Computed values

At the PBE level, TiSi5C6 (P31m) shows a ρ_calc of 3.297 g cm⁻³, a mean distance to the closest neighbouring atom of 1.901 angstrom, a cell parameter a of 5.464 angstrom, a c lattice constant of 5.072 angstrom and a Ti-site bond length averaged over the 4 nearest neighbours of 2.052 angstrom. According to PBE, Ge2N2O (Imm2) (+3% uniaxial strain along [010]) has a cell parameter a of 3.106 angstrom, a cell length b of 9.608 angstrom, a c lattice constant of 4.867 angstrom, a ρ_calc of 4.329 g cm⁻³, a mean distance to the closest neighbouring atom of 1.814 angstrom and a shortest Ge nearest-neighbour distance of 1.791 angstrom. At the PBE+D3 level, Cd2SSe (P3m1) shows a cell volume per atom of 27.1 A^3/atom. At the PBE level, AlSi3 (P-6m2) (remark: without LO-TO splitting) shows a maximum zone-center phonon frequency (no LO-TO splitting) of 289 cm⁻¹.